Within DFT (r2SCAN), tetragonal Sr3Cu2O6 (space group I4/mmm) is found to have a maximum spin moment within an atomic sphere of 0.68 μB.
Ni4Rh (space group I4/m) was studied in DFT (r2SCAN), where its closest Ni–Ni contact distance equals 2.47 Å and its minimum Ni–Rh interatomic distance equals 2.52 Å.
orthorhombic Sr2PdPtIn4 (space group Amm2) was studied in DFT (r2SCAN) (remark: metallic, and in good metals electrons carry most of the heat), where its bulk modulus divided by modulus of rigidity equals 2.02, its longitudinal acoustic velocity equals 3.42 km s⁻¹, its transverse sound velocity equals 1.87 km s⁻¹, its average speed of sound equals 2.08 km s⁻¹, its Debye characteristic temperature equals 213 K and its minimal lattice thermal conductivity (k_min) equals 0.47 W m⁻¹ K⁻¹.
Within DFT (r2SCAN), rhombohedral LiInSe2 (space group R-3m) is found to have an incompressibility of 45 GPa.
Within DFT (r2SCAN), orthorhombic Y2PtAgAl4 (space group Amm2) is found to have an Y 4d partial density of states at the Fermi level per eV per Y atom of 0.51, a Pt 5d partial density of states at the Fermi level per eV per Pt atom of 0.11, an Ag 4d partial density of states at the Fermi level per eV per Ag atom of 0.043 and an Al 3p partial density of states at the Fermi level per eV per Al atom of 0.18.
Within DFT (r2SCAN), monoclinic SrInGa (space group C2/m) is found to have an electron occupation of the 4p subshell per gallium atom of 2.5 and an occupied Ga 4p band center relative to the Fermi level of -2.66 eV.
tetragonal Zr2WIn (space group P4/mmm) was studied in DFT (r2SCAN), where its interband ε_2 averaged over 800–2500 nm equals 24.
Within DFT (r2SCAN), cubic Ti3TaC4 (space group Pm-3m) is found to have an ε″ (interband, 0.5 eV) of 10, an ε″ (interband, 0.75 eV) of 7.3, an ε″ (interband, 1 eV) of 7.5, an ε″ (interband, 1.25 eV) of 7.8, an ε″ (interband, 1.5 eV) of 8.3 and an ε″ (interband, 2 eV) of 12.
Within DFT (r2SCAN), orthorhombic Sc3Ni4Si4 (space group Immm) is found to have a magnetic moment of 0.04 μB/atom.
orthorhombic La5Ag2Ga2 (space group Cmce) was studied in DFT (r2SCAN), where its density of states at the Fermi energy equals 1.16 per eV per atom.
rhombohedral MnCr2TiO6 (space group R3) was studied in r2SCAN+U, where its formation energy from the elements equals -2.58 eV per atom.
Within r2SCAN+rVV10 shifted to the HSE06 gap, tetragonal ordered KLiTe0.5Se0.5 (space group P4mm) is found to have a n(E ⊥ c) at 589 nm of 2.14 and a refractive index n in the crystallographic c direction at λ = 589 nm of 2.16.
Within r2SCAN+rVV10, RbCuThSe3 (space group Cmcm) is found to have a volume per atom of 28.4 Å³/atom.
orthorhombic Co2CrS4 (space group Imma) was studied in DFT (r2SCAN), where its electron effective mass equals 1.30 m₀.
orthorhombic Sc3AlTe6 (space group Cmc21) was studied in r2SCAN + spin-orbit coupling, where its SOC-induced valence-band spin splitting equals 0.00 meV, its k-linear spin-splitting coefficient of the valence band equals 0.19 eV Å, its magnitude of the conduction-band spin splitting equals 0.00 meV and its conduction-band spin-splitting coefficient α equals 0.08 eV Å.
La2Ni3 (space group Cmcm) was studied in DFT (r2SCAN), where its average Bader volume of La equals 23.2 Å3 and its average Bader volume of Ni equals 18.9 Å3.